Calculated properties

Formula	Symmetry	Functional	Remark	Mean electron mass [m_e]
scandium orthoniobate (ScNbO4)	P-4m2, No. 115	PBE	doubtful	0.63